{"compound": "intermetallic Ru₂Al₃", "space_group": "No. 139", "system": "substitutional gold impurity at the aluminum site (Au(Al)), most favorable crystallographically distinct site, rich conditions limited only by the pure elements or spontaneous vacancies, no other intermetallics or compounds included", "method": "optB86b-vdW on r2SCAN geometries", "remark": "not checked against measurements", "defect formation energy of dissolved Au, Ru-rich chemical potentials, bulk Au reference [eV]": 0.94, "defect formation energy of dissolved Au, Al-rich chemical potentials, bulk Au reference [eV]": 2.05}
{"compound": "zirconium boride (ZrB₂)", "space_group": "No. 191", "system": "interstitial iridium atom (Irᵢ)", "method": "PBEsol on r2SCAN geometries", "remark": "not checked against measurements; may not be converged with the cell's size; it pushes an atom of B off its site", "heat of solution of Ir from bulk iridium [eV]": 7.99}
{"compound": "titanium trialuminide (TiAl₃)", "space_group": "No. 139", "system": "V_Al–Br complex, lowest-energy Al site, Br coordinated by 4 Ti and 8 Al, vacancy formation energy included, Br from HBr releasing H₂, Al referenced to the pure element", "method": "RPBE on rescaled r2SCAN geometries", "remark": "not checked against measurements", "heat of solution without zero-point correction [eV]": 2.66, "solution energy E_sol with r²SCAN ZPE [eV]": 2.66}
{"compound": "titanium carbosilicide (Ti₃SiC₂)", "space_group": "No. 194", "system": "substitutional indium impurity at the titanium site (In(Ti)), most stable of the symmetry-inequivalent sites", "method": "optB86b-vdW on r2SCAN geometries", "remark": "not checked against measurements", "solution energy of In relative to bulk In and bulk Ti [eV]": 4.56}
{"compound": "niobium nitride Nb₄N₃", "space_group": "No. 139", "system": "V_Nb–F complex, energetically preferred Nb site, 5 Nb and 12 N around F, vacancy creation energy counted, F supplied by HF giving off H₂, removed Nb transferred to its elemental reservoir", "method": "r2SCAN", "remark": "not checked against measurements", "heat of solution without zero-point correction [eV]": 1.23, "solution energy E_sol including zero-point energy [eV]": 1.16}
{"compound": "interstitially incorporated Rh in amorphous Si₂N₂O", "system": "q = +3, EF = Eg/2 above the VBM, average of the lowest-energy sites of all cells", "method": "HSE06 on r2SCAN geometries", "remark": "not checked against measurements; a learned potential made the glass; the guest binds to a flaw of the glass in some cells", "solution energy relative to a free Rh atom [eV]": 2.72}
{"compound": "nickel disilicide (NiSi₂)", "space_group": "No. 225", "system": "substitutional molybdenum impurity at the nickel site (Mo(Ni))", "method": "r2SCAN", "remark": "not checked against measurements", "solution energy of Mo relative to bulk Mo and bulk Ni [eV]": 1.57}
{"compound": "titanium aluminum nitride TiAlN₂", "space_group": "No. 141", "system": "substitutional indium impurity at the titanium site (In(Ti)), ordered alloy", "method": "r2SCAN", "remark": "not checked against measurements", "solution energy of In relative to bulk In and bulk Ti [eV]": 5.45}